As measured, SnS (orthorhombic, Pnma) has a hole mass of 0.95 m_e (density-of-states). r2SCAN+rVV10 gives SnS in R3m, no. 160 a m*_DOS (electrons) of 1.1 m₀, an effective conduction band density of states (300 K) of 2.7e+19 cm⁻³, an E_CB2 − E_CB1 of 1.15 eV, a mh* of 0.17 m₀, a density-of-states mass md* for holes of 0.99 m₀ and a valence-band effective DOS at 300 K of 2.5e+19 cm⁻³.

DFT-r2SCAN gives Zn15Cu in P-6m2, no. 187 a L* (CIELAB colour) of 90, a redness (a*) of 0.00, a CIELAB b* (+ yellow, − blue) of -4 and a chroma (C*ab) of 4.